Simulation summary

formula & symmetry & case & method & remark & result \\
\hline
Ta$_{30}$Ti$_{45}$N$_{25}$ (amorphous) & - & prepared by the melt-quenching technique & DFT-PBEsol & one sample is partly crystalline; a learned potential made the glass & Fermi-level density of states 0.73 states/(eV atom) \\
IrAl & Pm-3m & free-standing 1.53 nm diameter [110] nanowire, 58 atoms per repeat, as Al29Ir29 & PBEsol on rescaled r2SCAN geometries & functionals differ widely on its moments; its moments gain little, and may vanish with more k-points & electronic density of states at the Fermi energy, N(E$_F$) 0.572 states/(eV atom) \\
tetragonal Al$_2$Cu & I4/mcm, tetragonal & free-standing (110) nanofilm (thickness 0.99 nm), 9 atomic layers, Al termination on both faces, as-cut d$_{12}$ = 1.35 Å to the subsurface Al layer, ordered H overlayer on the top face, coverage 4.9 atoms nm⁻² & RPBE on rescaled r2SCAN geometries & - & N(E$_F$) per atom of the conductor 0.393 states/(eV atom) \\
Pt & Fm-3m & free-standing 1.11 nm thick (110) film, 8 atomic layers & DFT-PBEsol & - & electronic density of states at the Fermi energy, N(E$_F$) 2.09 states/(eV atom) \\
Au & Fm-3m & free-standing 3.1 nm thick (111) film, 13 atomic layers & PBEsol + non-self-consistent spin-orbit coupling on rescaled r2SCAN geometries & - & electronic density of states at the Fermi energy, N(E$_F$) 0.314 states/(eV atom) \\
NbP & I41md & free-standing 0.67 nm thick (100) film, 4 atomic layers & RPBE on rescaled r2SCAN geometries & - & electronic density of states at the Fermi energy, N(E$_F$) 0.661 states/(eV atom) \\
NiSi & Pnma & randomly placed interstitial C atoms, 6.2 per 100 lattice sites, begun on the site that a learned potential chose & r2SCAN on PBEsol geometries & the interstitials may not be on their most stable site; many defects may have changed form on relaxing; a cell changed shape, which a film might not allow & electronic density of states at the Fermi energy, N(E$_F$) 0.30 states/(eV atom) \\
orthorhombic TiSi$_2$ & Cmcm, orthorhombic & randomly distributed Si vacancies, defect-to-lattice-site ratio 6.1:100, corresponding to 9% of the silicon positions & LDA on PBEsol geometries & - & electronic density of states at the Fermi energy, N(E$_F$) 0.41 states/(eV atom) \\
TaN & P-6m2 & randomly placed O atoms on N sites, 11.8 per 100 lattice sites, or 24% of the N sites & r2SCAN on PBEsol geometries & - & electronic density of states at the Fermi energy, N(E$_F$) 0.32 states/(eV atom) \\
tetragonal MoSi$_2$ & I4/mmm, tetragonal & randomly distributed Si vacancies, defect-to-lattice-site ratio 12.2:100, corresponding to 18% of the silicon positions & r2SCAN on PBEsol geometries & the lattice partly rebuilt itself on relaxing; a cell changed shape, which a film might not allow; not fully relaxed & electronic density of states at the Fermi energy, N(E$_F$) 0.45 states/(eV atom) \\
hexagonal Os & P6$_3$/mmc, hexagonal & free-standing (0001) nanofilm (thickness 4.97 nm), 23 ML thick & PBEsol + non-self-consistent spin-orbit coupling on rescaled r2SCAN geometries & - & electronic density of states at the Fermi energy, N(E$_F$) 0.670 states/(eV atom) \\
cubic AlRu & Pm$\bar{3}$m, cubic & free-standing (100) nanofilm (thickness 1.04 nm), 7-atomic-layer slab, Al termination on both surfaces, ordered Cl overlayer adsorbed on the upper one at a coverage of 5.6 atoms/nm² & PBEsol on rescaled r2SCAN geometries & - & N(E$_F$) per atom of the conductor 0.662 states/(eV atom) \\
cubic Ir & Fm$\bar{3}$m, cubic & free-standing (100) nanofilm (thickness 4.04 nm), 21 ML thick & RPBE on rescaled r2SCAN geometries & a lower magnetic state may have been missed & electronic density of states at the Fermi energy, N(E$_F$) 1.00 states/(eV atom) \\
hexagonal WAl$_5$ & P6$_3$22, hexagonal & randomly distributed Al vacancies, defect-to-lattice-site ratio 6.2:100, corresponding to 8% of the aluminum positions & DFT-PBEsol & many defects may have changed form on relaxing & electronic density of states at the Fermi energy, N(E$_F$) 0.38 states/(eV atom) \\
hexagonal VSi$_2$ & P6$_2$22, hexagonal & free-standing (0001) nanofilm (thickness 0.21 nm), 1-atomic-layer slab & DFT (r2SCAN) & magnetic here, unlike the bulk, perhaps spuriously & electronic density of states at the Fermi energy, N(E$_F$) 0.654 states/(eV atom) \\
Cu & Fm-3m & free-standing 1.24 nm thick (111) film, 6 atomic layers, with 9 H atoms/nm² adsorbed in an ordered layer on the top face & RPBE on rescaled r2SCAN geometries & - & N(E$_F$) per atom of the conductor 0.340 states/(eV atom) \\